{"compound": "CoCp2 adsorbed on Si(110), with one H on each top Si atom", "system": "molecular adsorption, coverage 0.80 nm⁻²", "method": "ωB97M-V//r2SCAN+rVV10", "remark": "not checked against measurements", "adsorption energy (negative if bound) [eV]": -0.46}